Simulation summary

Formula, Case, Theory, "Segregation-induced normal expansion of the grain boundary, relative to the undecorated boundary [Å]"
H at the Σ5 (001) twist grain boundary in fcc Cu, "interstitial, 3.13 solute atoms per nm²", r²SCAN, 0.07